Computed values

amorphous InGaZnO4, In atom (bonded to 5 O; 3.91 Å from the defect) at interstitial H (charge -1; as a hydroxyl; nearest metals Zn at 2.2 Å, Ga at 2.2 Å, Ga at 2.6 Å, Zn at 2.8 Å and In at 3.1 Å) | HSE06 on r2SCAN geometries (remark: such values missed their lab check, which had only other elements; a learned potential made the glass; metals trap two of the electrons, and in HSE06 such forms are almost never as stable as charge +1; includes a lasting rearrangement of the glass) | QCC C_Q for In-115 -206 MHz
hydroxylated monoclinic-phase HfO2 (-111), OH site density 2.3 per nm² terminal plus 2.3 per nm² bridging, reaction O-Hf(NEtMe)3* + O3 → O-Hf(NEtMe)2(NMeCHMe-OOOH)* (oxidant's insertion; following O-H* + Hf(NEtMe)4 → O-Hf(NEtMe)3* + HNEtMe; the grafted Hf is bonded to two O of the surface), 1.31 nm² cell | r2SCAN+rVV10 (remark: an electron probably moves on adsorption; its electronic state is in doubt; other bonds change too; the surface has already gained unpaired spins) | zero-point vibrational contribution to ΔE_ads in the pre-reaction state 0.05 eV
4H-silicon carbide [P6_3mc], Si–N defect pair (Si_C–N_i), 4H polytype, charge +1, on the C site with 4 Si at 1.88 to 1.90 Å | DFT-r2SCAN (remark: such values missed their lab check; the frozen core may make Si's shifts 10 to 20% too large) | defect-induced change in the 2p binding energy of one silicon atom 0.8 Å from the center of the defect (initial-state model, relative to the perfect crystal) -0.27 eV | defect-induced change in the 2p binding energy of one silicon atom 1.8 Å from the center of the defect (initial-state model, relative to the perfect crystal) 0.77 eV | initial-state Si 2p BE shift vs. pristine bulk (one atom at 2.3 Å from the defect center, lower-valued of 2 distinct environments there) 0.04 eV | initial-state chemical shift of the silicon 2p binding energy, referenced to the perfect lattice, for the atom with the higher value of 2 distinct kinds lying 2.3 Å from the centre of the defect 0.36 eV | defect-induced change in the 2p binding energy of one silicon atom 2.5 Å from the center of the defect (initial-state model, relative to the perfect crystal) -0.24 eV | defect-induced change in the 2p binding energy of one silicon atom 3.3 Å from the center of the defect (initial-state model, relative to the perfect crystal) 0.56 eV
AlHBr* → AlBr* + H* on Mo(110) | RPBE//rev-vdW-DF2 (remark: this method puts whole depositions too far uphill; a bond is so stretched that an adsorbate may be little more than its pieces) | reaction energy with each species adsorbed separately -0.55 eV
loss of neutral SH on electron ionization of gas-phase Mg(SH) to leave Mg⁺ and 2 free electrons | PBE0-D3(BJ)//ωB97X-D3(BJ) (remark: not checked against measurements) | thermodynamic threshold energy at 0 K 9.66 eV
splitting of chemisorbed SiHCl3 into adsorbed SiCl3 and a hydrogen adatom on Si-terminated NiSi2(111) | rev-vdW-DF2 (remark: this method missed its lab check) | activation energy from the adsorbed reactant 0.51 eV | E_TS − E(gas-phase reactant) 0.12 eV
oxygen vacancy near the a-ZrO2/a-Al2O3 interface, 0.6 Å into the amorphous ZrO2 from interface 2, at a site bonded to 1 Al + 3 Zr, Fermi level at the VBM of amorphous ZrO2, against O2 molecules | DFT-r2SCAN (remark: one site in one model; a nearby site is lower; a lower state of another sort isn't counted; a lower structure may be missing; not checked against measurements) | E^f (q = +2) 0.72 eV
pristine (101) face of TiO2 in the anatase structure, ordered monolayer of the carboxylic acid C13H26O2 (R-COOH → RCOO* + H*, R = dodecyl, H* on a surface anion), 5.17 molecules per nm², 2 per cell | rev-vdW-DF2 | tail gauche bond count 0 per cell | number of adsorbate–surface bonds averaged over the molecules 1 per molecule | mean O_ads–Ti_surf bond length 1.96 angstrom
Ru (0001), bare, reaction HfCp(NMe2)3 → Hf(C5H5)(NMe2)2* + NMe2* (HfCp(NMe2)3 = (cyclopentadienyl)tris(dimethylamido)hafnium) at a full inhibitor layer of butylamine (bound by BuNH2 → C4H10N* + ½ H2; 2.5 per nm²), 1.57 nm² cell, gas at 10 Pa | transition-state theory on r2SCAN+rVV10 (remark: not checked against measurements; an unconfirmed saddle; the inhibitors move aside, over an unknown barrier; the product can fall back, so it assumes a further step that takes 1 s; with estimated vibrations) | log10(net TOF / s⁻¹) at 150 °C, without competing reactions -22.4 | log10(net TOF / s⁻¹) at 250 °C, without competing reactions -19.7 | log10(net TOF / s⁻¹) at 350 °C, without competing reactions -19.6
N_O in a-In2O3, at an O site originally bonded to In at 2.04 Å, In at 2.05 Å, In at 2.10 Å | DD-PBE0 (remark: a learned potential made the glass; not checked against measurements, and a related check on crystals missed; one site in one model; may include the glass's own relaxation) | (+/-) defect level below the bottom of the conduction band 0.35 eV | (+/-) defect level above the top of the valence band 2.40 eV
wurtzite Ga0.75Sc0.25N with La on 4.17% of the cation sites, stress-free, one quasi-random Ga34Sc12La2N48 cell, uniform polarization reversal through the layered hexagonal structure | r2SCAN+rVV10 (remark: not checked against measurements) | switching barrier E_b 267.8 meV per formula unit | reaction energy of polarization switching, E_final − E_initial, without dopant rearrangement 7.5 meV per formula unit | P_sp (half the switching charge along c) 117.3 μC/cm²
polar-face SiO2/4H-SiC interface model 4, C atom (bonded to 3 Si at 1.79 to 1.80 Å; 2.0 Å from the defect's centre; 5.9 Å into the 4H-SiC from the interface at the C face (000-1) of 4H-SiC) at a Si vacancy (charge -2; spin moment 2 μB; 3.9 Å into the 4H-SiC from the interface at the C face (000-1) of 4H-SiC) in a stack | PBEsol ΔSCF on HSE06 geometries (remark: atoms' shifts narrowly missed their lab check; one small model of the interface; the mean of any spin-split line) | shift in the carbon 1s core-electron binding energy from its mean inside the pristine 4H-SiC -2.31 eV